Calculated properties

- Ga4PAs2Sb (P-4m2, No. 115): DFT-PBEsol transverse speed of sound in a polycrystal 2.819 km/s, elastic Debye temperature 325.9 K
- Mo2SiC (Imm2, No. 44): DFT-PBEsol transverse speed of sound in a polycrystal 4.058 km/s, elastic Debye temperature 593.0 K
- K2Se2P2TeS (P1): DFT-PBEsol transverse speed of sound in a polycrystal 1.189 km/s, elastic Debye temperature 124.4 K
- intermetallic MgScCu3Ag (R3m, No. 160): PET-OMat-S (machine-learned potential) transverse speed of sound in a polycrystal 2.446 km/s, elastic Debye temperature 324.5 K
- MgCd3Te2S2 (Fmm2, No. 42): PET-MAD-S 1.6 (machine-learned potential) transverse speed of sound in a polycrystal 1.773 km/s, elastic Debye temperature 192.3 K
- intermetallic BaLaZnIn3 (P3m1, No. 156): DFT-HSE06 transverse speed of sound in a polycrystal 2.142 km/s, elastic Debye temperature 225.9 K
- Ti2V3CN4 (P-6m2, No. 187): DFT-r2SCAN transverse speed of sound in a polycrystal 5.520 km/s, elastic Debye temperature 873.1 K
- ordered Ga0.4Al0.6As (C2, No. 5): DFT-PBEsol transverse speed of sound in a polycrystal 3.069 km/s, elastic Debye temperature 358.0 K
- MgZn7S4O4 (Cm, No. 8): SevenNet-l3i5 (machine-learned potential) transverse speed of sound in a polycrystal 2.617 km/s, elastic Debye temperature 347.6 K
- In4AlP5 (Imm2): PET-OMat-S (machine-learned potential) transverse speed of sound in a polycrystal 2.836 km/s, elastic Debye temperature 320.7 K
- LiAgGeO3 (P212121, No. 19): DFT-PBEsol transverse speed of sound in a polycrystal 2.187 km/s, elastic Debye temperature 316.1 K
- Y4Ag3AuTe2 (yttrium silver gold telluride) (Imm2, No. 44): MACE-MPA-0 (machine-learned potential) transverse speed of sound in a polycrystal 1.787 km/s, elastic Debye temperature 199.2 K